Simulation summary

ordered In<sub>0.5</sub>Sc<sub>0.5</sub>N (P-6m2, hexagonal) by HSE → volume per atom 14 Å³/atom
Cd3Hg3S2Se4 (P3m1) by r²SCAN → volume per atom 28 Å³/atom
Pd<sub>6</sub>CuAuIn<sub>2</sub> (P-1, triclinic), +0.8% biaxial strain parallel to (001) by PET-OMat-S (machine-learned potential) → volume per atom 16 Å³/atom
Nb<sub>2</sub>VCr (P4/mmm, tetragonal) by r²SCAN → volume per atom 15 Å³/atom